Simulation summary

At the r2SCAN meta-GGA level, rhombohedral Al4InPAs4 (#160) shows a harmonic average of the effective mass of holes over crystal directions of 0.292 m_e.
According to HSE06 hybrid DFT, trigonal Bi2Sr2Ba (#164) (on the lattice of BaSr2Sb2) has a calculated direct gap Eg,dir of 1.104 eV.
According to r²SCAN+D3(BJ), AsPO2F6 (P-1) (at 4 GPa) has a unit-cell parameter a of 5.122 Å, a lattice parameter b of 6.575 Å, a c-axis lattice parameter of 6.801 Å, a calculated density of 3.772 g cm⁻³, an average nearest-neighbor distance of 1.606 Å and a smallest first-neighbour distance of fluorine of 1.504 Å.
According to DFT (PBEsol), orthorhombic GaCo5 (#65) has a cell volume per atom of 11 A^3/atom.
According to HSEsol, cubic Ag3Pt (#221) has a calculated E_gap of 0.0 eV.
According to HSE06 hybrid DFT, rhombohedral TlRb2KCl6 (#148) has an average electron effective mass of 0.83 m_e.
At the rVV10 level, monoclinic MoSTe (#12) (on the lattice of HfSTe) shows a calculated E_gap of 0.0 eV.
According to HSEsol, tetragonal Sr3AsClBr2 (#123) has an average electron effective mass of 0.38 m_e.
At the PET-OMat-S (machine-learned potential) level, orthorhombic AgPtSr6 (#38) shows a Voigt–Reuss–Hill shear modulus of 8.67 GPa, a modulus of elasticity (Hill average) of 22.26 GPa, a νH of 0.284, a polycrystalline longitudinal sound velocity of 2.607 km s⁻¹, a transverse elastic wave velocity in the polycrystal of 1.431 km s⁻¹ and an elastic Debye temperature θD of 138.1 K.
At the EAM (force field) level, tetragonal CuPt2Zr (#139) (remark: doubtful: it relaxed to a cell whose proportions differ from the given one's by over 8%) shows a C44 of 43.55 GPa, a νH of 0.410, a polycrystalline longitudinal sound velocity of 3.786 km s⁻¹, a transverse elastic wave velocity in the polycrystal of 1.479 km s⁻¹ and an elastic Debye temperature θD of 198.9 K.
According to HSE06 hybrid DFT, hexagonal Zn4AuHf (#191) has a density of electronic states g(E) within roughly 0.2 eV on either side of the Fermi level of 0.297 states/eV per atom.
According to DFT (PBEsol), tetragonal Al2Nb2Zr (#127) (remark: without LO-TO splitting) has a highest phonon wavenumber at q = 0 (without LO–TO splitting) of 452 cm⁻¹.
At the PET-OMat-S+D3(BJ) (machine-learned potential) level, trigonal Cd2SrH6 (#162) shows a Voigt–Reuss–Hill shear modulus of 9.77 GPa, a modulus of elasticity (Hill average) of 26.98 GPa, a C11 of 62.56 GPa, a C12 of 36.63 GPa, a C13 of 27.00 GPa and a C33 of 43.89 GPa.
According to TM, hexagonal thallium cobalt trichloride (#194) (-0.8% biaxial strain in the (10-10) plane) has a magnetic moment per atom of 0.6 μ_B/atom.
According to WC, tetragonal Pd2CaP4 (#139) has a ΔEf of -0.6 eV per atom.
According to PET-OMat-S (machine-learned potential), V3Nb5 (P4/mmm) has a lowest zone-centre optic mode frequency (negative when imaginary) of -37.65 cm⁻¹.
At the HSE06 hybrid DFT level, orthorhombic AlIn4P3Sb2 (#44) (at 2 GPa) shows a maximum distance from Sb to its first-shell neighbors of 2.746 Å and a relative volume change of -3.036 %.
According to HSE06 hybrid DFT, monoclinic AgScSe2 (#10) has a calculated direct gap Eg,dir of 2.121 eV.
According to HSE06 hybrid DFT, CuAu-ordered GaAlN2 (P-4m2) (remark: doubtful: it includes the strain energy of another functional's geometry) has a ΔEf of -1.1 eV per atom.
According to HISS, tetragonal SnPdCa (#129) has a calculated E_gap of 0.0 eV.
According to SCAN, SrGe2S3 (P-3m1) has a calculated direct gap Eg,dir of 1.107 eV.
According to PET-OMat-S (machine-learned potential), orthorhombic CuRh2Mg3 (#65) has a Voigt–Reuss–Hill shear modulus of 53.67 GPa, a modulus of elasticity (Hill average) of 136.7 GPa, a νH of 0.273, a polycrystalline longitudinal sound velocity of 5.251 km s⁻¹, a transverse elastic wave velocity in the polycrystal of 2.933 km s⁻¹ and an elastic Debye temperature θD of 392.6 K.
At the HSEsol level, tetragonal AlMn2Ge (#107) (+1% uniaxial strain along [110]) shows a cell volume per atom of 13 A^3/atom.
According to SCAN, B2 rhodium aluminide (+2% biaxial strain in the (111) plane) has a density of electronic states g(E) within roughly 0.2 eV on either side of the Fermi level of 0.258 states/eV per atom, a ⟨vF⟩ of 5.714 10⁵ m/s, a strain energy per atom of 13.61 meV per atom and a mean in-plane stress σ∥ (positive = tensile) of 8.250 GPa.